bixbyite (Ia-3) Y2O3 with a hydroxylated (111) face carrying bridging OH at an areal density of 3.1 nm⁻², surface O atom (bonded to 3 Y, and to Mo of the adsorbate; 0.5 Å below the adsorbate-free surface's top heavy atom) beside reacted MoO2Cl2 (split into ClMoO2 (on O and Y) and Cl (on Y)), adsorption density 0.52 nm⁻² | r²SCAN+rVV10 (remark: other products may be lower) | shortest bond length O-Y: 2.31 Å | longest bond length O-Y: 2.67 Å | bond length O-Mo (to the adsorbate): 2.04 Å